DFT results

* non-crystalline InGaZnO4, Ga atom (neighbours O at 1.83, 1.85, 1.86 and 1.87 Å; nearest metal Zn at 2.88 Å; 3.97 Å from the defect) at interstitial H (charge +1; as a hydroxyl; nearest metals In at 2.6 Å, Ga at 2.7 Å, Zn at 2.7 Å, Zn at 2.8 Å and Ga at 3.0 Å): HSE06 ΔSCF on r²SCAN geometries (remark: not checked against measurements; a learned potential made the glass; without the cell's charged background, about 0.2 eV higher per unit of positive charge) Ga 2p binding energy relative to the average for gallium in the defect-free film -0.16 eV
* non-crystalline Ga2O3, Ga atom (with a share of the trapped electrons; neighbours O at 1.90 and 1.95 Å; H at 1.68 Å; nearest metal Ga at 2.47 Å; 1.2 Å from the defect) at an O vacancy holding one H (charge -1; as H on metal; the missing O was bonded to 4 Ga; nearest metals Ga at 1.2 Å, Ga at 1.5 Å, Ga at 3.2 Å, Ga at 3.4 Å and Ga at 3.4 Å): HSE06 ΔSCF on r²SCAN geometries (remark: not checked against measurements; a learned potential made the glass; metals trap two of the electrons, and in HSE06 such forms are almost never as stable as charge +1; without the cell's charged background, about 0.2 eV higher per unit of positive charge) Ga 2p binding energy relative to the average for gallium in the defect-free film -0.02 eV